Computed values

At the r2SCAN+rVV10 level, Ir2 Te5 (No. 2) shows a net moment of 0.00 μB per atom.
According to r²SCAN, Li1 O5 Pd4 (No. 10) has a net moment of 0.00 μB per atom.
According to r2SCAN+U, Mo7 O24 W1 (No. 146) has a net moment of 0.00 μB per atom.
According to r²SCAN, Ag1 Ga1 Se4 Zn2 (No. 82) has a net moment of 0.00 μB per atom.